Calculated properties

According to r2SCAN, a Zn atom (bonded to 4 O; 3.67 Å from the defect) at interstitial H (charge +1; as a hydroxyl; nearest metals Zn at 2.3 Å, Zn at 2.4 Å, Ga at 2.8 Å, Zn at 3.1 Å and Ga at 3.2 Å) in amorphous oxide with a metal composition of In:Ga:Zn = 1:1:2 (remark: such values missed their lab check; a learned potential made the glass) has a ⁶⁷Zn quadrupole coupling constant (C_Q) of 30.1 MHz and an EFG tensor asymmetry of 0.78.